DFT results

gold indium hafnium fluoride (AuInHfF6) (P21/c)
functional: DFT-r2SCAN
net magnetization: 0.00 μB per atom